First-principles data

DFT (r2SCAN) run on Cs₂Zn₂O₃ (space group C2/m, No. 12) finished: Zn–O nearest-neighbor distance = 1.92 Å, Cs–O nearest-neighbor distance = 2.87 Å